Co3Ni7 in C2/m | r²SCAN | ρλ product along the least favorable axis: 8.86 ×10⁻¹⁶ Ω m² | current spin polarization: 62 %
Pd15AgBi4 in P4/mmm | r²SCAN | ρλ product along the least favorable axis: 60.9 ×10⁻¹⁶ Ω m²